Computed values

We ran r2SCAN on CsMgScS3 (space group Cmcm) (temperature: 600) and found that its lattice thermal conductivity along c at 600 K by the Boltzmann equation in r2SCAN is 1.32 W/(m K).